Calculated properties

[PBEsol] Cu (Fm-3m), solute element W at the (100)-oriented free surface, unreconstructed vicinal (9 -1 1) surface, steps along [011], terrace width 11.4 Å, one W per 7.6 Å of step length, W adatom at a terrace site: height above the unrelaxed terrace = 1.56 Å, shortest W-Cu distance = 2.42 Å